Relaxed structures from a DFT study of Ti substituting for Si at the coincidence interface of Si-terminated CoSi2(111) with two sheets of graphene

They can include metastable forms and reference structures, such as a clean host or a free molecule. Learned potentials proposed many of the starting structures, and made any amorphous part.

A slab (C84Co36Si72), relaxed in r2SCAN+rVV10 with the first 69 atoms held:
192
Lattice="5.6295 9.7506 0 -11.259 0 0 0 0 30.24" pbc="T T F"
C -9.938 0.454 9.83
C -2.432 0.453 9.834
C -4.844 0.918 9.834
C -1.091 0.918 9.83
C -7.257 1.382 9.833
C -3.504 1.382 9.837
C -9.669 1.847 9.827
C -5.916 1.847 9.832
C -8.33 2.31 9.832
C -0.823 2.311 9.827
C -3.235 2.775 9.834
C 0.517 2.775 9.83
C -5.648 3.239 9.827
C -1.894 3.239 9.832
C -8.061 3.704 9.834
C -4.308 3.704 9.83
C -6.72 4.168 9.83
C 0.786 4.169 9.834
C -1.627 4.632 9.833
C 2.126 4.632 9.837
C -4.04 5.097 9.827
C -0.287 5.098 9.832
C -6.452 5.561 9.827
C -2.7 5.56 9.832
C -5.112 6.025 9.83
C 2.394 6.025 9.834
C -0.019 6.489 9.827
C 3.735 6.489 9.832
C -2.432 6.954 9.834
C 1.321 6.954 9.83
C -4.844 7.419 9.834
C -1.091 7.419 9.83
C -3.504 7.883 9.837
C 4.002 7.883 9.833
C -5.916 8.348 9.832
C 1.59 8.347 9.827
C -0.823 8.812 9.827
C 2.929 8.811 9.832
C -3.236 9.276 9.834
C 0.517 9.275 9.83
C -1.895 9.74 9.832
C 5.611 9.74 9.827
Si -9.134 0.296 13.237
Si -5.378 0.299 13.237
Si -1.629 0.3 13.237
Si -3.504 3.547 13.237
Si 0.252 3.55 13.237
Si -7.258 3.551 13.237
Si -5.378 6.8 13.237
Si -1.629 6.801 13.237
Si 2.125 6.797 13.237
Co -9.133 2.464 13.892
Co -5.382 2.466 13.892
Co -1.626 2.467 13.892
Co -7.255 5.717 13.892
Co -3.503 5.714 13.892
Co 0.248 5.716 13.892
Co -5.382 8.966 13.892
Co -1.626 8.968 13.892
Co 2.126 8.964 13.892
Si -7.257 1.382 14.658
Si -3.504 1.382 14.655
Si 0.249 1.382 14.657
Si -5.38 4.632 14.657
Si -1.627 4.632 14.658
Si 2.126 4.632 14.655
Si -3.504 7.883 14.655
Si 0.249 7.883 14.657
Si 4.002 7.883 14.658
C -6.458 0.336 6.449
C -2.705 0.336 6.449
C -8.871 0.8 6.449
C -5.118 0.8 6.449
C -7.531 1.264 6.45
C -0.025 1.264 6.449
C -9.943 1.729 6.449
C -2.437 1.729 6.449
C -4.85 2.193 6.449
C -1.097 2.193 6.449
C -7.263 2.657 6.449
C -3.51 2.657 6.449
C -5.922 3.122 6.449
C 1.584 3.122 6.449
C -8.335 3.586 6.449
C -0.829 3.586 6.449
C -3.241 4.05 6.449
C 0.511 4.05 6.449
C -5.654 4.515 6.449
C -1.901 4.515 6.449
C -8.067 4.979 6.449
C -4.314 4.979 6.449
C -6.727 5.443 6.449
C 0.78 5.443 6.449
C -1.633 5.908 6.449
C 2.12 5.907 6.449
C -4.046 6.372 6.449
C -0.293 6.372 6.449
C -6.458 6.836 6.449
C -2.705 6.836 6.449
C -5.118 7.3 6.449
C 2.388 7.301 6.449
C -0.025 7.765 6.449
C 3.728 7.765 6.449
C -2.437 8.229 6.449
C 1.316 8.229 6.449
C -4.85 8.694 6.449
C -1.097 8.693 6.449
C -3.51 9.158 6.449
C 3.997 9.158 6.449
C 1.584 9.622 6.449
C 5.337 9.622 6.449
Si -9.134 2.463 16.178
Si -5.382 2.464 16.178
Si -1.628 2.464 16.178
Si -7.258 5.714 16.178
Si -3.505 5.714 16.178
Si 0.248 5.714 16.178
Si -5.382 8.964 16.178
Si -1.628 8.964 16.178
Si 2.124 8.964 16.178
Co -7.257 1.381 16.955
Co -3.504 1.381 16.953
Co 0.249 1.381 16.954
Co -5.381 4.631 16.954
Co -1.628 4.631 16.955
Co 2.125 4.631 16.953
Co -3.504 7.881 16.953
Co 0.249 7.881 16.954
Co 4.002 7.881 16.955
Si -9.134 0.297 17.687
Si -5.38 0.298 17.687
Si -1.628 0.298 17.687
Si -7.257 3.548 17.687
Si -3.504 3.547 17.687
Si 0.249 3.548 17.687
Si -5.381 6.798 17.687
Si -1.628 6.798 17.687
Si 2.125 6.798 17.687
Si -7.27 1.369 19.256
Si -3.517 1.369 19.255
Si 0.236 1.369 19.256
Si -5.394 4.619 19.255
Si -1.641 4.619 19.256
Si 2.112 4.619 19.254
Si -3.517 7.869 19.254
Si 0.236 7.869 19.255
Si 3.989 7.87 19.256
Co -9.147 0.286 19.988
Co -5.394 0.286 19.988
Co -1.641 0.286 19.988
Co -7.27 3.536 19.988
Co -3.517 3.536 19.988
Co 0.236 3.536 19.988
Co -5.394 6.786 19.988
Co -1.641 6.786 19.988
Co 2.112 6.786 19.988
Si -9.146 2.453 20.762
Si -5.393 2.453 20.762
Si -1.64 2.453 20.762
Si -7.27 5.703 20.761
Si -3.517 5.703 20.762
Si 0.236 5.703 20.762
Si -5.393 8.953 20.762
Si -1.64 8.953 20.762
Si 2.113 8.953 20.762
Si -9.147 0.285 22.29
Si -5.394 0.285 22.29
Si -1.641 0.285 22.29
Si -7.271 3.535 22.29
Si -3.517 3.535 22.29
Si 0.235 3.535 22.29
Si -5.394 6.785 22.289
Si -1.641 6.785 22.29
Si 2.112 6.785 22.29
Co -9.148 2.451 23.044
Co -5.394 2.451 23.044
Co -1.642 2.451 23.046
Co -7.271 5.701 23.044
Co -3.518 5.701 23.044
Co 0.235 5.701 23.044
Co -5.395 8.951 23.044
Co -1.642 8.951 23.044
Co 2.111 8.951 23.044
Si -7.272 1.367 23.7
Si -3.519 1.367 23.7
Si 0.235 1.367 23.7
Si -5.395 4.617 23.7
Si -1.642 4.617 23.7
Si 2.111 4.617 23.7
Si -3.519 7.867 23.7
Si 0.235 7.867 23.7
Si 3.987 7.868 23.7
